* InTe in Fm-3m: PBE+D3 bulk modulus 44 GPa; vs expt.: bulk modulus = 69.7 GPa (6-coordinate)